We ran r²SCAN+rVV10 on Mo2 Se1 Te3 (No. 187) and found that its E_form is -0.4 eV atom⁻¹.